wurtzite ZnO (P6$_{3}$mc), Pd-for-Zn substitution, charge 0, spin 1, about Cs symmetry, nucleus: Zn with 4 O at 1.96 to 1.98 Å, 3.16 Å from the atom with the most spin, mean of 2 alike
functional: DD-PBE0 on HSE06 geometries
remark: the isotropic part lacks core polarization
⁶⁷Zn isotropic hyperfine interaction A$_{iso}$: -1.71 MHz
⁶⁷Zn dipolar hyperfine coupling T (A∥ = a$_{iso}$ + 2T): -0.34 MHz